r2SCAN gives the point defect Be_Hf in monoclinic HfO₂ (defect charge of 0) (remark: such values missed their lab check; metastable, as the same atoms form a lower defect) an initial-state O 1s core-level shift (CLS, binding-energy scale) from pristine bulk for one atom in the shell 2.7 Å from the defect center, higher in value of the shell's 2 site classes of -0.45 eV, an oxygen 1s initial-state chemical shift in binding energy, referenced to the perfect lattice and averaged over the 2 atoms in the lower-valued of 2 distinct sets lying 3.4 Å from the centre of the defect of -0.04 eV, an initial-state O 1s core-level shift (CLS, binding-energy scale) from pristine bulk for one atom in the shell 3.4 Å from the defect center, higher in value of the shell's 2 site classes of 0.06 eV, an O 1s binding energy shift relative to defect-free bulk in the initial-state approximation (single atom 4.2 Å from the defect centre) of 0.22 eV, an initial-state ΔEB(O 1s), defective minus perfect crystal, for a single atom 5.8 Å from the defect centre (lower signed value of 2 site types there) of -0.16 eV and an initial-state O 1s core-level shift (CLS, binding-energy scale) from pristine bulk for one atom in the shell 5.8 Å from the defect center, higher in value of the shell's 2 site classes of 0.25 eV. r2SCAN gives the La_Zr-Al_Zr associate in ordered Hf₀.₅Zr₀.₅O₂ [Pc, monoclinic] (polar orthorhombic phase, alternating Hf/Zr (001) layers, charge state -2) (remark: such values missed their lab check) an O 1s binding energy shift relative to defect-free bulk in the initial-state approximation (single atom 4.1 Å from the defect centre) of -0.59 eV.